DFT results

Compound, Case, Theory, Remark, Result
"methylated amorphous SiO2 (a model of SiOCH), with 2.8 Si-CH3 and 1.4 OH per nm², carrying the product of O-H* + Mo(MeCp)(CO)2(NO) → O-Mo(CO)2(NO)* + MeCpH", "H2 adsorbed, 1.45 nm² cell, gas at 10 Pa", transition-state theory on ωB97M-V//r²SCAN+rVV10, not checked against measurements; one patch of a glass that a learned potential made; the slab may have a lower form, "log10 of the equilibrium fractional coverage by the intact molecule, ignoring reactions (250 °C) -9.5"
clean (100) surface of TiN, "reaction Ru(EtCp)2 → C14H17Ru* + H* (by C-H scission, on the surface's metal atoms; Ru(EtCp)2 = bis(ethylcyclopentadienyl)ruthenium) at a full inhibitor layer of benzaldehyde (bound by benzaldehyde → benzaldehyde*; 2.2 per nm²), 1.78 nm² cell", optB88-vdW//r²SCAN+rVV10, "not checked against measurements; from a constrained structure, not a true saddle", "transition-state energy (relative to the separated reactants) 0.79 eV; activation barrier (from the adsorbed state) 1.85 eV; shift of the transition-state energy by the inhibitor (inhibited less uninhibited surface, each at its best site) 0.58 eV"
"OH-covered m-HfO₂(1̄11) (terminal hydroxyls: 2.3 nm⁻², bridging hydroxyls: 2.3 nm⁻²)", "reaction [C6H6N]* + Hf(NMe2)4 → NMe2* + [C6H6N]Hf(NMe2)3 (Hf(NMe2)4 = tetrakis(dimethylamido)hafnium) at a full inhibitor layer of aniline (bound by aniline + OH* → C6H6N* + H2O; 4.6 per nm²), 1.31 nm² cell, gas at 10 Pa", transition-state theory on rev-vdW-DF2//r²SCAN+rVV10, "not checked against measurements; from a constrained structure, not a true saddle; the final products' energy is unknown; with estimated vibrations", "log10 of the net rate per site in s⁻¹, ignoring competing reactions (150 °C) -97.7; log10 of the net rate per site in s⁻¹, ignoring competing reactions (250 °C) -80.7; log10 of the net rate per site in s⁻¹, ignoring competing reactions (350 °C) -69.1"
pristine Ru(101̄0), "reaction Ru(EtCp)2 → C14H17Ru* + H* (by C-H scission; Ru(EtCp)2 = bis(ethylcyclopentadienyl)ruthenium), 0.92 nm² cell", r²SCAN+rVV10, this method missed its lab check on barriers; crowded by its periodic images; its electronic state is in doubt; r2SCAN+rVV10's magnetism here may be an artefact; the adsorbed molecule has a nearly broken bond, activation barrier (from the adsorbed state) 0.31 eV